Simulation summary

dissociation of aqueous [In(H2PO4)(H2O)5]²⁺ into [In(HPO4)(H2O)5]⁺ and H⁺, ligand, in any protonation state: phosphate by ωB97M-V/SMD//B3LYP-D4 with no outer waters and a literature proton hydration energy (remark: this method missed its lab check; the method's mean absolute error on like measurements is 4.1 log units) → −log K_a at 25 °C -0.8, Δ_rG° at 25 °C -4.6 kJ mol⁻¹